Simulation summary

amorphous form of InGaZnO$_4$, Ga atom (bonded to 4 O; 2.78 Å from the defect) at interstitial H (charge -1; as H on metal; nearest metals In at 1.9 Å, In at 1.9 Å, Ga at 2.8 Å, Ga at 2.8 Å and Zn at 3.2 Å)
functional: DFT (r2SCAN)
remark: such values missed their lab check; a learned potential made the glass; usually not the lowest form at this charge; includes a lasting rearrangement of the glass
nuclear quadrupole coupling constant C_Q of ⁷¹Ga: -11.1 MHz
asymmetry parameter η of the electric field gradient tensor: 0.35